Hf2GeTiO8 [Cmm2, no. 35], cell parameters taken from Hf2ZrTiO8 | DD-RSH-CAM | calculated E_gap 4.8 eV
SrLa2Hg3 [P4/mmm, no. 123], [100]–[001] shear strain: +4.5% | HSE | calculated E_gap 0.0 eV
Sr2SnO2Se2 [C2/m] | DD-PBE0 | calculated E_gap 3.0 eV
Ti3Ni2Au3 [P-62m] | GGA-PBEsol | calculated E_gap 0.0 eV